Calculated properties

According to r²SCAN-D4//ωB97X-D3(BJ), non-resonant production of the Sb⁺/Br⁻ ion pair by electron impact on gaseous SbBr (remark: not checked against measurements; an atom's spin-orbit lowering may be too small) has a thermochemical threshold energy at 0 K of 8.30 eV.
According to B2GP-PLYP-D3(BJ)//ωB97X-D3(BJ), dissociative ionization of gaseous AgF2 into AgF + F⁺ + 2 e⁻ by electron impact (remark: not checked against measurements) has a thermochemical threshold energy at 0 K of 19.22 eV.
At the ωB97M-V//ωB97X-D3(BJ) level, the gas-phase dissociative electron attachment e⁻ + SnF(NH2) → Sn(NH2)⁻ + F (remark: not checked against measurements) shows a thermochemical threshold energy at 0 K of 4.72 eV.
According to r²SCAN-D4//ωB97X-D3(BJ), the Cl⁻ + ZrCl2(NSi2H6)⁺ (rearranged) ion-pair channel of gas-phase ZrCl3(NSi2H6) under electron impact (remark: not checked against measurements) has a thermochemical threshold energy at 0 K of 7.86 eV.
According to B2GP-PLYP-D3(BJ)//ωB97X-D3(BJ), electron-impact ion-pair formation from gas-phase CCl3O giving COCl2⁺ and Cl⁻ (parent molecule: trichloromethoxy radical) (remark: not checked against measurements) has a thermochemical threshold energy at 0 K of 7.18 eV.
At the r²SCAN-D4//ωB97X-D3(BJ) level, the electron-induced dipolar dissociation of gaseous TaO2(OH) into TaO2⁺ and OH⁻ (remark: not checked against measurements) shows a thermochemical threshold energy at 0 K of 11.98 eV.
At the r²SCAN-D4//ωB97X-D3(BJ) level, the gas-phase DEA reaction e⁻ + SnI → Sn + I⁻ (remark: not checked against measurements; an atom's spin-orbit lowering may be too small) shows a thermochemical threshold energy at 0 K of -0.15 eV.
According to PBE0-D3(BJ)//ωB97X-D3(BJ), the gas-phase electron-impact dissociative ionization e + IrOCl3 → IrCl3⁺ + O + 2e (remark: not checked against measurements; a ground state's spin is unsure) has a thermochemical threshold energy at 0 K of 13.14 eV.
According to CCSD(T)//ωB97X-D3(BJ), the gas-phase electron-impact dissociative ionization e + CrO2Cl2 → CrO2Cl⁺ + Cl + 2e (remark: not checked against measurements; some of this molecule's thresholds have a large triples correction) has a thermochemical threshold energy at 0 K of 13.52 eV.
According to ωB97M-V//ωB97X-D3(BJ), dissociative ionization of gaseous SiCl3(NCO) into SiCl2(NCO) + Cl⁺ + 2 e⁻ by electron impact (remark: not checked against measurements) has a thermochemical threshold energy at 0 K of 17.82 eV.
According to B2GP-PLYP-D3(BJ)//ωB97X-D3(BJ), dissociative ionization of gaseous SnHBr into SnBr + H⁺ + 2 e⁻ by electron impact (remark: not checked against measurements) has a thermochemical threshold energy at 0 K of 15.98 eV.
At the ωB97M-V//ωB97X-D3(BJ) level, the gas-phase electron-impact dissociative ionization e + SnBrI → SnI⁺ + Br + 2e (remark: not checked against measurements) shows a thermochemical threshold energy at 0 K of 10.21 eV.
At the PBE0-D3(BJ)//ωB97X-D3(BJ) level, non-resonant production of the Sc⁺/I⁻ ion pair by electron impact on gaseous ScI (remark: not checked against measurements; a ground state's spin is unsure) shows a thermochemical threshold energy at 0 K of 6.68 eV.
At the PBE0-D3(BJ)//ωB97X-D3(BJ) level, the gas-phase ion-pair formation e⁻ + SiH2Me2 → SiH2Me⁺ + CH3⁻ + e⁻ (remark: not checked against measurements) shows a thermochemical threshold energy at 0 K of 11.19 eV.
At the B2GP-PLYP-D3(BJ)//ωB97X-D3(BJ) level, the gas-phase electron-impact dissociative ionization e + AlH(OH2) → Al(OH2)⁺ + H + 2e (remark: not checked against measurements; a structure keeps a stray imaginary mode) shows a thermochemical threshold energy at 0 K of 8.01 eV.
At the PBE0-D3(BJ)//ωB97X-D3(BJ) level, the gas-phase dissociative electron attachment e⁻ + SiH2(NHtBu)2 → SiH2(NHtBu)⁻ + NHtBu (remark: not checked against measurements) shows a thermochemical threshold energy at 0 K of 3.09 eV.
According to B2GP-PLYP-D3(BJ)//ωB97X-D3(BJ), the gas-phase dissociative ionization e⁻ + iPr-fmd → (CH3)2CHNCHN + iPr⁺ + 2 e⁻ (parent molecule: the neutral radical of the N,N'-diisopropylformamidinato ligand) (remark: not checked against measurements) has a thermochemical threshold energy at 0 K of 10.53 eV.
At the PBE0-D3(BJ)//ωB97X-D3(BJ) level, the gas-phase dissociative ionization e⁻ + SiH3(NEtMe) → SiH3 + NEtMe⁺ (rearranged) + 2 e⁻ (remark: not checked against measurements) shows a thermochemical threshold energy at 0 K of 8.85 eV.
According to PBE0-D3(BJ)//ωB97X-D3(BJ), dissociative electron capture by gaseous Sn(NH2)2 to form the Sn(NH2)⁻ anion and neutral NH2 (remark: not checked against measurements) has a thermochemical threshold energy at 0 K of 2.50 eV.
At the ωB97M-V//ωB97X-D3(BJ) level, the gas-phase dissociative ionization e⁻ + InH2(NMe3) → InH2 + NMe3⁺ + 2 e⁻ (remark: not checked against measurements) shows a thermochemical threshold energy at 0 K of 8.49 eV.
According to r²SCAN-D4//ωB97X-D3(BJ), the gas-phase dissociative ionization e⁻ + Ru(allyl)Br → RuBr⁺ + allyl + 2 e⁻ (remark: not checked against measurements) has a thermochemical threshold energy at 0 K of 11.14 eV.
At the r²SCAN-D4//ωB97X-D3(BJ) level, the gas-phase dissociative ionization e⁻ + ReO2(OMe) → ReO2 + OCH3⁺ (rearranged) + 2 e⁻ (remark: not checked against measurements) shows a thermochemical threshold energy at 0 K of 12.15 eV.
At the CCSD(T)//ωB97X-D3(BJ) level, the gas-phase dissociative ionization e⁻ + W(CO)2(NH3) → W(CO)2 + NH3⁺ + 2 e⁻ (remark: not checked against measurements) shows a thermochemical threshold energy at 0 K of 11.63 eV.
According to r²SCAN-D4//ωB97X-D3(BJ), the gas-phase dissociative electron attachment e⁻ + Si(NEt2) → Si + NEt2⁻ (remark: not checked against measurements) has a thermochemical threshold energy at 0 K of 3.14 eV.
At the ωB97M-V//ωB97X-D3(BJ) level, the gas-phase ion-pair formation e⁻ + SiF2ClBr → SiF2Br⁺ + Cl⁻ + e⁻ (remark: not checked against measurements) shows a thermochemical threshold energy at 0 K of 9.63 eV.
At the r²SCAN-D4//ωB97X-D3(BJ) level, the gas-phase ion-pair formation e⁻ + Ge(allyl)Me3 → Ge(allyl)Me2⁺ + CH3⁻ + e⁻ (remark: not checked against measurements) shows a thermochemical threshold energy at 0 K of 9.36 eV.
At the PBE0-D3(BJ)//ωB97X-D3(BJ) level, the gas-phase dissociative ionization e⁻ + Si(NMe2)2(OMe) → Si(NMe2)(OMe) + NMe2⁺ + 2 e⁻ (remark: not checked against measurements; a ground state's spin is unsure; the ion is taken intact, though it has a lower isomer) shows a thermochemical threshold energy at 0 K of 10.59 eV.
According to ωB97M-V//ωB97X-D3(BJ), the gas-phase dissociative electron attachment e⁻ + InCl(NMe2)2 → InCl(NMe2) + NMe2⁻ (remark: not checked against measurements) has a thermochemical threshold energy at 0 K of 1.74 eV.
At the B2GP-PLYP-D3(BJ)//ωB97X-D3(BJ) level, the gas-phase dissociative ionization e⁻ + SnPhCl3 → SnCl3 + Ph⁺ + 2 e⁻ (remark: not checked against measurements) shows a thermochemical threshold energy at 0 K of 11.53 eV.
At the ωB97M-V//ωB97X-D3(BJ) level, the gas-phase dissociative ionization e⁻ + Cu(acac)(C2H4) → Cu(C2H4) + acac⁺ (rearranged) + 2 e⁻ (acac: acetylacetonato) (remark: not checked against measurements) shows a thermochemical threshold energy at 0 K of 12.97 eV.
According to r²SCAN-D4//ωB97X-D3(BJ), the gas-phase dissociative ionization e⁻ + NbCl4(NCO) → NbCl3(NCO) + Cl⁺ + 2 e⁻ (remark: not checked against measurements) has a thermochemical threshold energy at 0 K of 16.27 eV.
According to B2GP-PLYP-D3(BJ)//ωB97X-D3(BJ), the ionizing electron–BCl2(NSi2H6) collision in the gas phase that yields the BCl2 cation, a neutral NSi2H6 fragment and 2 free electrons (remark: not checked against measurements) has a thermochemical threshold energy at 0 K of 13.16 eV.